DFT results

compound, case, theory, remark, result
N_O defect near the interface between amorphous Al2O3 and the amorphous InGa3Zn2O8 beneath it, "1.1 Å into the amorphous InGa3Zn2O8 from interface 1, at a site bonded to 2 Ga + 1 In", r²SCAN, one site in one model; includes a wider rearrangement of the stack; not converged with the cell's size; the same calculation in HSE06 missed its lab check, U_eff (q = +2) 0.40 eV; U_eff (q = +1) -0.19 eV; U_eff (q = 0) -0.58 eV
W_Si in the vicinity of the Si4O5N2/Si(001) interface, "1.4 Å into the amorphous Si4O5N2 from interface 2, at a site bonded to 1 N + 3 O", TASK, one site in one model; includes a wider rearrangement of the stack; its rebonding leaves an atom further out short of a bond; the same calculation in HSE06 missed its lab check, U_eff (q = 0) 0.21 eV; U_eff (q = -1) 0.66 eV
"O_i defect in amorphous Ga-Zn oxide, cation ratio Ga:Zn = 1:2", "at a site where it rests at charge 0 as a peroxide ion, with O bonded to Zn at 1.97 Å, Ga at 2.21 Å, Zn at 2.24 Å, and O bonded to Zn at 1.93 Å, Zn at 2.00 Å", r²SCAN, "a learned potential made the glass; not checked against measurements, and a related check on crystals missed; a single hole may be bound too weakly; one site in one model; includes a lasting rearrangement of the glass; a lower form of another sort isn't counted; the holes would rather be in the valence band", correlation energy U including structural relaxation -0.96 eV
interstitial H near the interface of Al2O3 on cation-terminated In0.5Ga0.5As(001), "0.1 Å into the amorphous Al2O3 from interface 1, the upper cation-terminated (001) face of In0.5Ga0.5As against Al2O3, bonded to 1 O at charge +1, bonded to 1 O at charge -1", TASK, "one site in one model; the H stays a proton, with its electrons on the stack's own atoms; the same calculation in HSE06 missed its lab check", U_eff (q = 0) -0.27 eV
interstitial O in amorphous In2O3, "at a site where it rests at charge 0 as a peroxide ion, with O bonded to In at 2.20 Å, In at 2.49 Å, In at 2.58 Å, In at 2.65 Å, and O bonded to In at 2.21 Å, In at 2.27 Å, In at 2.31 Å", DD-PBE0, "a learned potential made the glass; not checked against measurements, and a related check on crystals missed; a single hole may be bound too weakly; one site in one model; a lower form of another sort isn't counted", correlation energy U including structural relaxation -1.26 eV
O interstitial near the amorphous HfO2/amorphous InGaZn4O7 interface, "0.5 Å into the amorphous InGaZn4O7 from interface 1, bonded to 1 Ga + 1 In + 2 Zn at charge 0, bonded to 1 Ga + 1 In + 2 Zn at charge -2", TASK, one site in one model; includes a wider rearrangement of the stack; the defect moves or rebonds away from this site; the same calculation in HSE06 missed its lab check, U_eff (q = -1) -0.14 eV
C_i near the SiO2/4H-SiC interface on the polar c-plane faces, "6.1 Å into the 4H-SiC from interface 2, the C face, (000-1), of 4H-SiC against SiO2, bonded to 1 C + 2 Si at charge +2, bonded to 4 Si at charge -2", HISS, one site in one model; a lower state of another sort isn't counted; the defect moves or rebonds away from this site; its depth differs with its charge; the same calculation in HSE06 missed its lab check, U_eff (q = -1) 0.09 eV
O interstitial near the amorphous HfO2/amorphous InGa3Zn2O8 interface, "0.7 Å into the amorphous HfO2 from interface 1, bonded to 1 O at charge +2, bonded to 2 Hf + 2 Zn at charge -2", HISS, one site in one model; includes a wider rearrangement of the stack; not converged with the cell's size; the same calculation in HSE06 missed its lab check, U_eff (q = -1) -0.83 eV